Simulation summary

When (1,3-cyclohexadiene)(p-cymene)ruthenium adsorbed on a full inhibitor layer of acetic acid (bound by AcOH → C2H3O2* + ½ H2; 7.6 per nm²) on bare Ru(0001) (1.57 nm² cell) is calculated with rev-vdW-DF2//r²SCAN+rVV10 (remark: not checked against measurements), the molecular adsorption energy (negative if bound) is -0.48 eV.
When one tantalum atom on free-standing monolayer 1H-TaS2 with oxygen in place of one sulfur of the upper face (where the adatom comes to rest after approaching the upper face) is calculated with rev-vdW-DF2, the Bader charge of Ta is 1.32 e, the Hirshfeld moment of Ta is 0.00 μB, the net spin moment is 0 μB, the shortest Ta-O distance is 1.92 Å, the shortest Ta-S distance is 2.33 Å and the shortest Ta-Ta distance is 2.74 Å.
We ran r2SCAN on a Sn–H defect pair (Sn(Ga)–H(i)) in beta-Ga2O3 (C2/m, No. 12) (charge 0, at a 6-fold site of Ga, Cs symmetry, local vibrational mode: the 2nd highest of 3) and found that its share of the mode's kinetic energy (on the defect's H) is 0.97.
When the reaction Zn* + 2 F* + 2 SiBr4(g) → Zn vacancy + ZnBr2(g) + 2 SiFBr3(g) at a top Zn atom (originally bonded to 4 F and 1 O) on fluorinated ZnO(10-10) in the wurtzite structure, 11.9×10¹⁴ F/cm² (surface unit cell of 1.34 nm²) is calculated with rev-vdW-DF2//r²SCAN+rVV10 (remark: r2SCAN+rVV10 missed its lab check on which materials etch; the surface is metastable, as it has a lower form), the overall reaction energy per atom removed is -0.28 eV.
We ran r2SCAN on the (101)[010] symmetric tilt grain boundary in MoSi2 with the C11b structure and found that its radius of the largest interstitial hole, to the nearest nucleus is 2.15 Å.
We ran r2SCAN on an O atom (bonded to 2 In and 1 Zn; 3.03 Å from the defect) at an O vacancy (charge 0; the missing O was bonded to 2 In and 1 Ga; nearest metals In at 2.0 Å, In at 2.4 Å, Ga at 2.6 Å, Zn at 3.1 Å and In at 3.8 Å) in a-In–Ga–Zn–O with cation ratio In:Ga:Zn = 1:1:2 (remark: not checked against measurements; a learned potential made the glass; with the core hole its sign may differ) and found that its initial-state O 1s binding-energy shift (relative to its element's mean in the defect-free film) is -0.59 eV and its initial-state O 1s binding-energy shift (relative to the same atom without the defect) is -0.11 eV.
We ran HSE06 on a B–Ge defect pair (BAl–GeAl) in wurtzite AlN (lowest-energy configuration for each charge state) (remark: its two charges lie on unlike sites or axes; not checked against measurements) and found that its transition level above valence band (+1/-1) is 4.49 eV, its pressure coefficient of the transition level's height above the valence band (+1/-1) is 41 meV/GPa and its pressure coefficient of the transition level's depth below the conduction band (+1/-1) is 3 meV/GPa.
When an In atom (with a share of the trapped electrons; neighbours O at 2.10, 2.21, 2.27, 2.30 and 2.36 Å; nearest metal In at 2.75 Å; 2.64 Å from the defect) at interstitial H (charge -1; as a hydroxyl; nearest metals Zn at 2.6 Å, In at 2.6 Å, Zn at 3.0 Å, In at 3.0 Å and In at 3.2 Å) in a-In–Ga–Zn–O with cation ratio In:Ga:Zn = 5:1:3 is calculated with HSE06 on r²SCAN geometries (remark: such values missed their lab check, which had only other elements; a learned potential made the glass; it may ionize in a larger cell; metals trap two of the electrons, and in HSE06 such forms are almost never as stable as charge +1; includes a lasting rearrangement of the glass), the quadrupole coupling C_Q of ¹¹⁵In is -274 MHz and the field-gradient asymmetry η is 0.61.
When a Cl atom (in Cl2HSi; bonded to Si, and to Zr of the surface; one of 2 alike) of reacted SiHCl3 (split into Cl2HSi (on O and Zr) and Cl (on Zr)) on bare m-ZrO2(-111) surface (coverage 0.75 × 10¹⁴ cm⁻²) is calculated with HSE06 ΔSCF on r²SCAN+rVV10 geometries (remark: its lab check passed, but had no case like this; other products may be lower), the core-level Cl 2p3/2 binding energy (from the vacuum level of the adsorbate-free surface, calibrated to one measured line) is 205.59 eV.
When an O atom (bonded to 2 In, 1 Ga and 1 Zn; 2.54 Å from the defect) at an O vacancy holding one H (charge -1; as H on metal; the missing O was bonded to 1 In, 1 Ga and 2 Zn; nearest metals Zn at 1.6 Å, In at 2.0 Å, In at 2.2 Å, Zn at 2.3 Å and Ga at 3.0 Å) in a-In–Ga–Zn–O with cation ratio In:Ga:Zn = 4:2:3 is calculated with r2SCAN (remark: such values missed their lab check; a learned potential made the glass; it may ionize in a larger cell; metals trap two of the electrons, and in HSE06 such forms are almost never as stable as charge +1), the quadrupole coupling C_Q of ¹⁷O is 2.57 MHz and the field-gradient asymmetry η is 0.59.
We ran ωB97M-V with measured sublimation enthalpies and rev-vdW-DF2's formation energy of the solid on the reaction Ni(CO)4(g) + Al(CH3)3(g) → NiAl(s) + 3/2 C2H6(g) + 4 CO(g) (remark: this method missed its lab check) and found that its reaction enthalpy at 298 K is -1.18 eV.
When the isolated neutral Ar–Pt diatomic system (lowest electronic state found, relative to the separated-atom limit) is calculated with scalar-relativistic LDA (remark: not checked against measurements; lacks spin-orbit coupling, which matters here), the interaction energy (1 Å apart) is 138.2 eV, the interaction energy (1.1 Å apart) is 86.38 eV, the interaction energy (1.2 Å apart) is 54.33 eV, the interaction energy (1.3 Å apart) is 33.92 eV, the interaction energy (1.4 Å apart) is 20.73 eV and the interaction energy (1.5 Å apart) is 12.21 eV.
When the gas-phase dissociation ReF3 → ReF2 + F is calculated with CCSD(T)//ωB97X-D3(BJ) (remark: not checked against measurements), the bond dissociation energy at 0 K is 4.49 eV.
When a single H atom adsorbed on free-standing puckered GeS monolayer is calculated with HSE06 (remark: such values missed their lab check), the transition level above valence band (+1/-1) is 1.44 eV, the transition level below conduction band (+1/-1) is 1.02 eV and the transition level relative to the vacuum level (+1/-1) is -4.16 eV.
We ran B2GP-PLYP-D3(BJ)//ωB97X-D3(BJ) on dissociative electron attachment to gas-phase TaO(OH) producing TaO⁻ and OH (remark: not checked against measurements; spin-contaminated) and found that its thermochemical threshold energy at 0 K is 4.29 eV.
We ran ωB97M-V/SMD//B3LYP-D4 on the first transition state for Sn–O bond cleavage in Sn(OH)3-OSn(OH)3 (SnO2 cluster model) by HF in water (1 further explicit water, etchant at 1 mol/L, a path on which the metal first binds the new group; at this point: Sn-F forms and H transfer) and found that its Sn-O Wiberg bond order (bond to the leaving group) is 0.52, its intrinsic atomic orbital charge on the central Sn is 2.03 e, its intrinsic atomic orbital charge on the leaving O is -0.85 e and its Sn-F Wiberg bond order (forming bond) is 0.06.
When Ca2Pd3Ge (R-3m, No. 166) (relaxed using the r2SCAN functional) is calculated with r²SCAN + spin-orbit coupling + Boltzmann transport with a constant mean free path (remark: the same calculation in r2SCAN missed its lab check), the apparent carrier density from the size of the mean Hall coefficient at 295 K is 2.23 ×10²² cm⁻³ and the Hall mobility at 295 K per nm of mean free path is 1.35 cm²/(V s).
When the surface reaction SiF2(CH3)2_ads → SiF(CH3)2_ads + F_ads on single-crystal W(110) is calculated with RPBE//rev-vdW-DF2 (remark: not checked against measurements), the reaction energy (each species adsorbed separately) is -0.08 eV.
When an isolated Ir adatom on Ir(111) carrying one N atom per four surface atoms is calculated with r²SCAN+rVV10 (remark: the added element's arrangement is assumed), the distance to the nearest N atom (at its lowest site) is 1.77 Å, the height above the clean surface's outermost atom (at its lowest site) is 0.90 Å, the Bader charge (at its lowest site) is 0.35 e and the magnitude of its Hirshfeld spin moment (at its lowest site) is 0.00 μB.
When the reaction Si-H + CH3OH → Si-OCH3 + H2 of one molecule with one Si-H bond in a-SiCN:H with 39 at.% H (modeled as Si36N22C28H54) (mean of representative bonds, n = 3) is calculated with PBE0-D3(BJ) on r²SCAN+rVV10 geometries (remark: barely checked against measurements; the glass is a bond-switching model; probably about 0.2 eV too low, to judge by coupled cluster on molecules), the transition-state energy (relative to the free gas and the empty glass) is 1.47 eV and the activation barrier (from the molecule's lowest state beside the bond) is 2.02 eV.
When Hf on Be's site in wurtzite BeO (P63mc) is calculated with r2SCAN (remark: the spin is unsure), the local moment on the Hf atom (charge +1, in its PAW sphere) is 0.68 μB, the local moment on the Hf atom (charge 0, in its PAW sphere) is 1.23 μB, the local moment on the Hf atom (charge -1, in its PAW sphere) is 0.57 μB and the local moment on the Hf atom (charge -3, in its PAW sphere) is 0.40 μB.
We ran r2SCAN on a C–O defect pair (C(Si)–O(i)) in β-Si3N4 (P63/m, No. 176) (charge -2, C1 symmetry, atom: the defect's O, with 1 C as neighbours) (remark: further local modes may be missing) and found that its on-site force constant (stiffest axis, with all other atoms held) is 72.7 eV/Å², its on-site force constant (middle axis, with all other atoms held) is 15.1 eV/Å² and its on-site force constant (softest axis, with all other atoms held) is 4.76 eV/Å².
When gaseous VOF (name: fluorooxovanadium) is calculated with r²SCAN-D4//ωB97X-D3(BJ) (remark: the singlet is spin-contaminated, so the true gap is probably about twice this), the electronic energy of the singlet relative to the triplet is 0.19 eV.
When single-layer In2S3 with an α-In2Se3-type structure (with -4% biaxial strain applied, after relaxing an initially polar structure, 4-fold metal sites below 6-fold metal sites) is calculated with LDA (remark: not checked against measurements; another form is lower than the polar one), the lattice constant is 3.672 Å, the thickness between its outer atomic planes is 6.53 Å, the height of the middle anion above the metals' mean is 0.363 Å, the out-of-plane 2D polarization (positive upward) is -13.80 pC/m, the electrostatic potential step (vacuum above minus below) is -1.558 V and the mean in-plane 2D stress (positive if tensile) is -5.38 N/m.
We ran optB88-vdW//r²SCAN+rVV10 on the reaction Zr(NMe2)4 → Zr(NMe2)3* + NMe2* (Zr(NMe2)4 = tetrakis(dimethylamido)zirconium) on pristine Cu(111) (0.88 nm² surface unit cell) (remark: not checked against measurements) and found that its reaction energy (from the separated reactants to the adsorbed products, with the surface annealed) is -1.48 eV.
When LiIrSn4 (I4/mcm, No. 140) (relaxed using the r2SCAN functional) is calculated with HSE06, the product ρλ of resistivity and mean free path (constant mean free path, along a) is 71.0 ×10⁻¹⁶ Ω m², the product ρλ of resistivity and mean free path (constant mean free path, along c) is 21.2 ×10⁻¹⁶ Ω m² and the product ρλ of resistivity and mean free path (constant mean free path, from the conductivity's mean over directions) is 39.9 ×10⁻¹⁶ Ω m².
When the isolated neutral Mg–Sc diatomic system (lowest electronic state found, relative to the separated-atom limit) is calculated with scalar-relativistic LDA (remark: not checked against measurements), the interaction energy (1 Å apart) is 68.87 eV, the interaction energy (1.1 Å apart) is 46.42 eV, the interaction energy (1.2 Å apart) is 30.93 eV, the interaction energy (1.3 Å apart) is 20.91 eV, the interaction energy (1.4 Å apart) is 14.46 eV and the interaction energy (1.5 Å apart) is 10.16 eV.
When the exchange reaction InF3(g) + BH3(g) → InHF2(g) + BH2F(g) is calculated with ωB97M-V//ωB97X-D3(BJ) (remark: not checked against measurements), the transition-state enthalpy at 298 K (relative to the separated reactants, singlet path, step 2 of 2) is -128.8 kJ/mol.
When an O atom (bonded to 1 In, 1 Ga and 2 Zn at 1.83 to 2.19 Å) in amorphous InGaZnO4 with a low mass density of 5.53 g cm⁻³ (pristine, quenched model 8) is calculated with r²SCAN with semicore states (remark: such values missed their lab check; a learned potential made the glass), the quadrupole coupling C_Q of ¹⁷O is -2.27 MHz.
We ran transition-state theory on optB88-vdW//r²SCAN+rVV10 on the reaction PH3 → PH2* + H* (opening one of the surface's Si-O bonds) on SiO2 (amorphous, dried, strained exposed Si, 1.4 free OH/nm²) (A = 1.45 nm², P = 10 Pa) (remark: r2SCAN+rVV10 missed its lab check on sticking probabilities; one patch of a glass that a learned potential made; the slab has a lower form; with estimated vibrations) and found that its log10 of the rate constant of the reaction from the adsorbed state in s⁻¹ (250 °C) is 1.7.
When an O atom (bonded to 1 In and 2 Ga; 3.49 Å from the defect) at interstitial H (charge +1; as a hydroxyl; nearest metals Zn at 2.4 Å, Ga at 2.5 Å, In at 2.6 Å, In at 2.9 Å and Ga at 3.0 Å) in amorphous In-Ga-Zn oxide (In:Ga:Zn = 3:2:1) is calculated with LAK on r²SCAN geometries (remark: such values missed their lab check; a learned potential made the glass), the quadrupole coupling C_Q of ¹⁷O is 4.24 MHz.
When TS2 for aqueous Si–C hydrolysis of Si(NH2)3-CH2SiH3 (SiCN cluster model) by H2O (3 further explicit waters, in pure water, associative path; at this point: Si-O forms and 2 H transfers) is calculated with ωB97M-V/SMD//B3LYP-D4, the Si-C Wiberg bond order (bond to the leaving group) is 0.75, the intrinsic atomic orbital charge on the central Si is 1.66 e, the intrinsic atomic orbital charge on the leaving C is -1.08 e and the Si-O Wiberg bond order (forming bond) is 0.14.